Calculations on Sb substituting for Pb in rock-salt PbTe (space group Fm-3m) (25% Sb) with PBEsol (remark: doubtful) yield a net μ$_{spin}$ per cell of 0.152 μ_B and a largest atomic spin magnetic moment of 0.064 μ_B.

With PBEsol, we obtain for the (100) surface of WMoN2 (space group Pmm2) (7.1 Å film) a mean nearest-neighbour distance of 2.110 angstrom, a geometric slab thickness excluding atomic radii of 5.560 angstrom and a smallest interatomic separation of 2.054 angstrom.

With HSE06, we obtain for a sheet of GeSb2S2Te2 (space group R3m) (1 layer) a computed E$_{gap}$ of 0.8 eV.

With SevenNet-0 (machine-learned potential), we obtain for Ta$_2$Nb$_4$CN$_2$ (space group No. 5) a bulk modulus B of 272 GPa.

With MACE-MPA-0 (machine-learned potential), we obtain for Ir$_3$Pd (space group No. 221) a cell volume per atom of 15 Å³/atom.

With PBEsol, we obtain for Sb substituting for Ge (site 2 of 2) in CdGeAs2 (space group Aem2) (12.5% Sb) a computed E$_{LUMO}$ − E$_{HOMO}$ of 0.000 eV.

Calculations on AgGaBr$_4$ (space group No. 63) with PBE+D3(BJ) yield a ρ of 4.145 g/cm³, a mean nearest-neighbour distance of 2.433 angstrom, a lattice constant a of 10.73 angstrom, a b lattice parameter of 6.939 angstrom, a cell length c of 10.70 angstrom and an average distance between Ag and its 4 nearest neighbours of 2.753 angstrom.

Calculations on a two-dimensional structure of ordered Sb$_2$Se$_{0.5}$S$_{2.5}$ with r²SCAN (remark: doubtful) yield an electron affinity of 4.8 eV.

Calculations on a substitutional lead impurity at the aluminum site (site 1 of 2) in InGaAlAs$_3$ (space group No. 6) (on 1 of 4 sublattice sites) with MACE-MPA-0 (machine-learned potential) yield a substitutional energy of 1.5 eV.

With PBEsol, we obtain for a substitutional indium impurity at the tantalum site in TaSiC$_2$ (space group No. 186) (on 1 of 8 sublattice sites) (remark: doubtful: it includes the strain energy of another functional's geometry) a substitutional energy of 1.6 eV.

With PBEsol, we obtain for a two-dimensional structure of Hf$_4$Zr$_2$Se$_7$S$_5$ an E$_{vac}$ − E$_{VBM}$ of 5.8 eV.

With optB88-vdW, we obtain for a two-dimensional structure of Sn$_3$S$_2$Se$_4$ (space group No. 8) (layer number N = 1) (remark: doubtful) an electron affinity of 5.3 eV.

Calculations on FeCo$_2$ (space group No. 164) with PBE yield a total magnetic moment per atom of 1.9 μB/atom.

With revPBE+D3(BJ), we obtain for a (010) slab of Sr$_2$CN$_2$Cl$_2$ (space group No. 12) (film thickness 4.2 Å) (remark: doubtful: it includes the strain energy of another functional's geometry) an E$_{surf}$ of 0.5 J m⁻².

Calculations on the (010) surface of Hg3ZnSe2Te2 (space group Cm) (6.6 Å film) with WC yield a computed E$_{gap}$ of 1.3 eV.

Calculations on ordered ZnS$_{0.75}$Se$_{0.25}$ (space group No. 156) with PBEsol yield a formation enthalpy of -0.8 eV/atom.

Calculations on a (10-10) film of MoC (about 10 Å thick) with LDA yield a vacuum work function of 4.8 eV.

With PBEsol, we obtain for Al4AsSb3 (space group Cm) a cell volume per atom of 28 Å³/atom.

Calculations on a (010) slab of ordered Mg$_{0.25}$Zn$_{0.75}$O (space group No. 38) (film thickness 11.9 Å) with HSE06@PBE (remark: doubtful: the k-points may have missed a band edge, or a crossing of bands) yield an electron affinity of 6.1 eV.

Calculations on a (100) slab of ordered Hf$_{0.5}$Ti$_{0.5}$O$_2$ (space group No. 31) (film thickness 5.8 Å) with PBEsol yield an E$_{surf}$ of 0.4 J m⁻².

Calculations on a (010)-oriented film of CoB (cobalt monoboride) (≈11 Å thick, B → Al substitution at the outermost B sites) with PBEsol yield a total magnetic moment per atom of 0.1 μB/atom.

With PBE, we obtain for a (11$\bar{2}$0) slab of ilmenite cadmium metastannate (space group No. 148) (film thickness 11.0 Å) (remark: doubtful: it includes the strain energy of another functional's geometry) an E$_{surf}$ of 1.0 J m⁻².

With rev-vdW-DF2, we obtain for a sheet of MnFeSe2 (space group P-4m2) (2 layers) a vacuum work function of 4.6 eV.

Calculations on the (11-20) surface of Hg2Zn3S5 (space group R3m) (5.9 Å film) with rev-vdW-DF2 (remark: doubtful: it includes the strain energy of another functional's geometry) yield an E$_{surf}$ of 0.4 J m⁻².

Calculations on a substitutional tungsten impurity at the titanium site (site 1 of 2) in TaTiNb$_2$C$_2$ (space group No. 156) (x_W = 16.7%) with PBE yield a lattice constant a of 3.109 angstrom, a cell length c of 19.79 angstrom, a mean distance between the dopant and its 3 nearest neighbours of 2.121 angstrom and a relative change in volume per atom of -0.256 %.

With HSE06@PBE, we obtain for a (110) slab of GaAs (gallium(III) arsenide) (film thickness 10.2 Å) an electron affinity of 3.9 eV. Experiment gives it an electron affinity of 4.07 eV (single crystal, (110) face, photoelectric threshold minus gap).

Calculations on a (001) slab of LuNbO$_4$ (lutetium orthoniobate) (space group No. 13) (film thickness 7.8 Å) with r2SCAN+rVV10 yield an E$_{vac}$ − E$_{VBM}$ of 7.6 eV.

With EAM (force field), we obtain for the (10-10) surface of C14 TaCo2 (space group P63/mmc) (4.1 Å film) an E$_{surf}$ of 2.3 J m⁻².

Calculations on Ge substituting for As in Nb3As (space group Pm-3n) (25% Ge) with PBEsol yield a D(E) averaged from about 0.4 eV below to about 0.4 eV above E$_F$ of 0.821 states/eV per atom.

With r²SCAN, we obtain for MnCu$_2$ (space group No. 164) (remark: doubtful: it includes the strain energy of another functional's geometry) a formation enthalpy of 0.4 eV/atom.

Calculations on a two-dimensional structure of MgSn$_2$GeO$_4$ (space group No. 6) (2 ML) with rVV10 (remark: doubtful) yield an electron affinity of 2.9 eV.

Calculations on a (010) slab of Mg$_2$SiO$_4$ (dimagnesium silicate) (space group No. 55) (film thickness 4.4 Å) with MACE-MPA-0 (machine-learned potential) yield an E$_{surf}$ of 1.6 J m⁻².